DFT results

ωB97M-V/SMD//B3LYP-D4 predicts that the aqueous cleavage of the Si-O bond of Si(OSiH3)(OH)F-OSiH3 (a cluster model of SiO2) by H3PO4 (3 further explicit waters, etchant at 1 mol/L, associative path) (remark: this method missed its lab check) has a largest free energy barrier at 25 °C measured from the reactants or any preceding minimum of 53.9 kJ/mol, a log10(k_Eyring/s⁻¹) per bond at 25 °C with 1 mol/L etchant of 3.4 and a log_10 of the per-bond second-order Eyring rate constant (M⁻¹ s⁻¹) at 25 °C in the dilute limit of 3.4.

rev-vdW-DF2 predicts that pseudomorphic Pt on Pd(100) (remark: the same calculation in r2SCAN+rVV10 missed its lab check on wetting) has an energy per atom to add ML 1, referenced to strain-free bulk metal (negative if wetting) of 0.11 eV, a per-atom energy of added monolayer 2 with the unstrained bulk metal as zero of 0.01 eV, a per-atom energy of added monolayer 3 with the unstrained bulk metal as zero of -0.01 eV, a change in surface free energy from the first ML at 0 K, with the metal chemical potential set to the bulk metal of 0.22 J/m^2 and a ΔE_bury per atom (first ML beneath one substrate layer) of -0.16 eV.

transition-state theory on ωB97M-V//r²SCAN+rVV10 predicts that the reaction O-H* + (O)2WF4* → (O)3WF3* + HF (later ligand exchange; following O-H* + WF6 → O-WF5* + HF and then O-H* + O-WF5* → (O)2WF4* + HF; the grafted W is bonded to two O of the surface) on amorphous SiO₂ with 4.1 OH/nm² (1.45 nm² surface cell) (remark: r2SCAN+rVV10 missed its lab check on barriers; a higher saddle may lie on the way; may be largely strain; one patch of a glass that a learned potential made) has a log k (base 10, s⁻¹), 100 °C of -14.3, a log k (base 10, s⁻¹), 200 °C of -8.8, a log k (base 10, s⁻¹), 300 °C of -5.2 and a log k (base 10, s⁻¹), 400 °C of -2.7.

B3LYP-D4/C-PCM gives the first transition state in the aqueous cleavage of the Si-O bond of SiH(OSiH3)2-OSiH3 (a cluster model of hydrogen silsesquioxane) by acid hydrolysis with H3O⁺ (3 further explicit waters, etchant at 1 mol/L, associative path; at this point: Si-O forms and H transfer) a Si–O distance to the leaving group of 1.631 Å, a magnitude of the imaginary wavenumber of 473 1/cm, a Si···O distance for the bond being formed of 1.990 Å and an angle between the forming bond and the leaving-group bond of 91 deg.

DFT (PBEsol) gives polar orthorhombic (Pca21) ZrO2 with La on 3.12% of the cation sites, Y on 3.12% of the cation sites and compensating vacancies on 1.56% of the O sites (stress-free, one quasi-random Zr30LaYO63 cell) (remark: not checked against measurements) a lattice parameter a of 5.272 Å, a lattice parameter b of 5.066 Å and a unit-cell parameter c of 5.103 Å.

DFT (PBEsol) predicts that a coherent epitaxial Nb film on W(100) (remark: the same calculation in r2SCAN+rVV10 missed its lab check on wetting) has an energy per atom to add ML 1, referenced to strain-free bulk metal (negative if wetting) of -0.88 eV, a per-atom energy of added monolayer 2 with the unstrained bulk metal as zero of -0.03 eV, a per-atom energy of added monolayer 3 with the unstrained bulk metal as zero of -0.10 eV, a change in surface free energy from the first ML at 0 K, with the metal chemical potential set to the bulk metal of -1.41 J/m^2 and a ΔE_bury per atom (first ML beneath one substrate layer) of 0.91 eV.

binary-encounter-Bethe (BEB) theory on Hartree-Fock orbitals with an ωB97M-V threshold gives gaseous GeCl2(NH2)2 (name: diaminodichlorogermane) (remark: not checked against measurements) a σ_ion (total, electron impact, 100 eV) of 13.5 Å², a σ_ion (total, electron impact, 200 eV) of 10.6 Å², a σ_ion (total, electron impact, 500 eV) of 6.18 Å² and a σ_ion (total, electron impact, 1000 eV) of 3.72 Å².

RPBE//rev-vdW-DF2 gives C₂H₂* dissociation to 2 CH* on the Si termination of NbSi₂(101̄2) an ETS − EIS, with the adsorbed reactant as initial state of 0.94 eV and a saddle-point energy with respect to the gaseous reactant of -1.14 eV.

harmonic transition-state theory on optB88-vdW//rev-vdW-DF2 gives the reaction C2H2* + O* → CHC* + OH* on Rh(211) (remark: the same calculation in rev-vdW-DF2 missed its lab check on barriers) a common logarithm of the rate constant of the forward reaction in s⁻¹ per site, at 200 °C and unit coverages of 0.6, a common logarithm of the rate constant of the forward reaction in s⁻¹ per site, at 300 °C and unit coverages of 2.9, a common logarithm of the rate constant of the forward reaction in s⁻¹ per site, at 400 °C and unit coverages of 4.4 and a log10 kb (s⁻¹ per site, unit coverages) at 300 °C of -1.9.

r²SCAN + Landauer transport predicts that boron at a Σ5 coincidence-site-lattice symmetric tilt boundary in fcc Cu, (210) plane and [001] tilt axis (interstitial solute, 3.5×10¹⁴ atoms/cm²) (remark: this method missed its lab check on pure metals' clean boundaries; may not be converged) has a solute-induced increase in specific grain boundary resistance of 0.15 fΩ m², an AR of 0.291 fΩ m², a ⟨R⟩, average electron reflection probability of 25.2 % and an areal Landauer conductance of 0.8657 ×10¹⁵ S/m².

HSE06-D3(BJ) on r²SCAN+rVV10 geometries gives a parallel-aligned van der Waals bilayer of MoSi₂N₄ with an AbBcBbA bottom layer and a BcCaCcB top layer (registry given bottom first, anions in caps) (remark: not checked against measurements) a potential step (top vacuum minus bottom vacuum) of 125.6 mV.

r2SCAN meta-GGA gives aluminum-doped tetragonal Hf₀.₅Zr₀.₅O₂ (space group P42/nmc) with Al on 6.25% of its cation sites and compensating vacancies on 1.56% of its O sites (epitaxially strained to the (111) plane of the polar phase at +1% biaxial strain, in its own lowest-energy orientation, single Hf₁₅Zr₁₅Al₂O₆₃ SQS) (remark: not checked against measurements; the tetragonal cell is distorted, and is tetragonal only on average) a pseudocubic lattice parameter, shortest axis of 5.067 Å, a median of the three pseudocubic lattice parameters of 5.071 Å and a max(apc, bpc, cpc) of 5.224 Å.

r²SCAN + one-dimensional multiphonon theory with HSE06 coupling gives S on N's site in β-Si3N4 in P63/m (on the N site with 3 Si neighbours at a mean 1.73 Å, net spin 0 μB at charge +1 and 1 μB at charge 0) (remark: one charge is never the lowest (negative U); one vibration describes it poorly; such values missed their lab check badly, and real capture can be far faster) a hole-capture cross section of the 0 charge state at room temperature, direct multiphonon process of 1.2e-18 cm².

r2SCAN meta-GGA gives a Zn atom (bonded to 4 O; to 5 O without the defect; 3.61 Å from the defect) at interstitial H (charge -1; as a hydroxyl; nearest metals Ga at 2.4 Å, In at 2.6 Å, In at 2.8 Å, Ga at 2.8 Å and In at 2.8 Å) in amorphous InGaZnO4 of low density (5.53 g/cm³) (remark: not checked against measurements; a learned potential made the glass; the structure isn't a minimum in HSE06; metals trap two of the electrons, and in HSE06 such forms are almost never as stable as charge +1; includes a lasting rearrangement of the glass; without the cell's charged background, about 0.2 eV higher per unit of positive charge; with the core hole its sign may differ) an initial-state ΔBE(Zn 1s) vs. the Zn mean in the defect-free film of -0.38 eV and a Zn 1s BE shift (initial state only, same atom, defective minus pristine) of 0.00 eV.

HSE06 hybrid DFT gives Hf₀.₅Zr₀.₅O₂:Ti (Pca2₁, Ti on 3.12% of cation sites) (fully relaxed, one Zr₁₆Hf₁₅TiO₆₄ special quasirandom structure (SQS), single-domain, x_1 along the long axis and x_3 along P, with P referenced to fluorite) (remark: not checked against measurements) an elastic constant C44 of 92 GPa, an elastic constant C55 of 80 GPa and an elastic constant C66 of 125 GPa.

RPBE//rev-vdW-DF2 predicts that the reaction MoH₂* + H* → MoH* + H₂* on the Mo(321) surface (remark: only an estimate, as no saddle converged) has an E_act vs. separately adsorbed reactants of 1.17 eV.

r2SCAN meta-GGA predicts that a missing B atom paired with interstitial H (v_B–Hᵢ) in cubic BN (lowest-energy structure taken separately for each charge) (remark: not checked against measurements) has a minimum principal component of the elastic dipole tensor for q = 0 (positive = expansive) of 4.2 eV, a second-largest principal component of the elastic dipole tensor for charge state 0 (positive if the defect expands the lattice) of 4.2 eV and a maximum eigenvalue of the elastic dipole tensor Pij for q = 0 (positive = expansive) of 8.1 eV.

transition-state theory on rev-vdW-DF2//r²SCAN+rVV10 predicts that the reaction [C4H9S]* + MoO2Cl2 → Cl* + [C4H9S]MoO2Cl at a full inhibitor layer of butanethiol (bound by BuSH → C4H9S* + H*; 0.8 per nm²) on clean a-HfO₂ surface (A = 1.19 nm², P = 10 Pa) (remark: not checked against measurements; in the adsorbed product the ligand only bridges to the surface; one patch of a glass that a learned potential made; with estimated vibrations) has an Arrhenius desorption energy E_des of the gaseous product, T = 400 °C of 1.15 eV and a log10 of the desorption rate constant of the gaseous product in s⁻¹ at 400 °C of 11.6.

LAK on r²SCAN geometries predicts that an O atom (bonded to 1 In and 3 Zn; 3.48 Å from the defect) at an O vacancy (charge 0; the missing O was bonded to 3 In; nearest metals In at 1.3 Å, In at 1.9 Å, In at 2.6 Å, In at 3.6 Å and Zn at 3.8 Å) in amorphous phase of In-Ga-Zn-O with 3:1:2 cation stoichiometry (remark: such values missed their lab check; a learned potential made the glass) has a ¹⁷O quadrupole coupling C_Q (eQV_zz/h) of 1.33 MHz.

optB88-vdW//rev-vdW-DF2 predicts that the bond-breaking step that turns adsorbed CHNH into adsorbed CNH plus hydrogen adatom on Al/Rh-terminated RhAl(110) (remark: the same calculation in rev-vdW-DF2 missed its lab check) has an ETS − EIS, with the adsorbed reactant as initial state of 1.25 eV.

HSE06 hybrid DFT predicts that a Re-on-Zn substitution (ReZn) in B4 ZnO (remark: this charge state isn't settled) has a nearest-neighbor Re-O distance (charge state +4) of 1.75 Å, a Re off-site displacement, q = +4 of 0.27 Å, a nearest-neighbor Re-O distance (charge state +3) of 1.85 Å, a Re off-site displacement, q = +3 of 0.30 Å, a nearest-neighbor Re-O distance (charge state +2) of 1.86 Å and a Re off-site displacement, q = +2 of 0.35 Å.

PBEsol + dilute-defect thermodynamics with r²SCAN vibrations predicts that the Si self-interstitial (Siᵢ) in NiSi₂ in No. 225 (most favourable hollow-site position identified, excluding dumbbell configurations) (remark: not checked against measurements; which defect holds an off-stoichiometry is unsure) has a log10 of the equilibrium defect site fraction (per lattice site) at 400 °C, on-stoichiometry of -21.4, a log10 of the equilibrium defect concentration per lattice site at 400 °C with 0.2 at.% excess Ni of -22.5 and a log10 of the equilibrium defect concentration per lattice site at 400 °C with 0.2 at.% excess Si of -19.9.

r²SCAN+rVV10 predicts that the ligand transfer F* + SiCl2(CH3)2 → Cl* + SiFCl(CH3)2, which hands Cl to a top Al atom (originally bonded to 6 F) on α-AlF₃(011̄2) at its sixfold-coordinated site (1.92 nm² surface cell) (remark: the product has a lower form) has a d(Cl–Al) of the new bond in the product of 2.36 Å.

ωB97M-V//ωB97X-D3(BJ) predicts that the gas-phase dissociation AuMe(N2) → AuMe + N2 (remark: not checked against measurements) has a bond dissociation energy at 0 K of 0.60 eV.

DFT (PBEsol) predicts that polar orthorhombic (Pca21) HfO2 with Ba on 3.12% of the cation sites and compensating vacancies on 1.56% of the O sites ((001) film at -1% biaxial strain, one quasi-random Hf31BaO63 cell, uniform polarization reversal with oxygen crossing the cation planes, through Pbcm) (remark: the same calculation in r2SCAN+rVV10 missed its lab check; real films switch at far lower fields) has an Ec (intrinsic, max. path slope, forward) of 21.9 MV/cm and an intrinsic coercive field from the maximum slope of the switching path, backward of 19.9 MV/cm.

HSE06 on r²SCAN geometries gives an O atom (bonded to 3 In; 3.39 Å from the defect) at interstitial H (charge -1; as a hydroxyl; nearest metals In at 2.2 Å, In at 2.4 Å, In at 2.5 Å, In at 3.0 Å and In at 3.4 Å) in amorphous In2O3 (remark: such values missed their lab check; a learned potential made the glass; it may ionize in a larger cell; metals trap two of the electrons, and in HSE06 such forms are almost never as stable as charge +1) a ¹⁷O quadrupole coupling C_Q (eQV_zz/h) of 4.24 MHz.

DFT-LDA predicts that B-substituted wurtzite AlN (4.17% cation-site substitution) ((0001) thin film under -3% biaxial strain, one quasirandom Al₄₆B₂N₄₈ supercell) (remark: not checked against measurements) has a longitudinal acoustic velocity along c (open circuit) of 11.77 km s⁻¹.

PBE0-D3(BJ)//ωB97X-D3(BJ) gives the gas-phase ion-pair formation e⁻ + Nb(NtBu)Cl → NbCl⁻ + NtBu⁺ (rearranged) + e⁻ (remark: not checked against measurements; a ground state's spin is unsure) a thermodynamic threshold (T = 0 K) of 10.09 eV.

B3LYP-D4/C-PCM with no outer waters predicts that [Ce(NH₃)(OH)(H₂O)₇]³⁺ dissolved in water (capped square antiprismatic, singlet) has a length of the O–H bond to the most positive H atom of 0.971 Å, an E_ZPE of 574.8 kJ/mol and a Ce coordination number of 9.

DD-PBE0 predicts that oxygen vacancy in amorphous mixed In–Ga oxide, metal ratio In:Ga = 2:1 (mean of the values at the individual sites) (remark: a learned potential made the glass; may be too deep; leaves out levels buried in the valence band, so may be too shallow; some of its traps are shallow in r2SCAN, and may ionise in a larger cell) has an occupied defect-state KS energy minus CBM energy, charge 0 of -1.69 eV.

ωB97M-V//ωB97X-D3(BJ) predicts that gaseous Sc(OMe)2 (name: dimethoxoscandium) has a scandium 4s content of the orbital vacated by vertical electron removal of 63 %, a scandium 3d content of the orbital vacated by vertical electron removal of 23 %, a proportion of the orbital vacated on vertical ionisation lying outside the occupied shells of the free atoms of 12 % and an RMS radius of the orbital vacated by vertical ionization of 1.9 Å.

RPBE//rev-vdW-DF2 predicts that the reaction N2H4* → NH2NH* + H* on Ni(111) (remark: not checked against measurements) has a reaction energy relative to isolated adsorbed species, without coadsorbate interactions of -0.36 eV.